Simulation summary

compound & theory & remark & result \\
\hline
ZnSe(111)A covered by Na$_{2}$Se(111), coincidence cell 3 & r2SCAN+rVV10 & - & interface separation energy 0.510 J/m^2; shortest film–substrate distance 2.65 Å; interface dipole potential -2.00 eV \\
I41md TaP(103) on Pmc21 ScAlN2(010) [wurtzite (10-10)], fit 3 & r2SCAN+rVV10 & this method failed a lab check: work of separation & interface separation energy 2.19 J/m^2 \\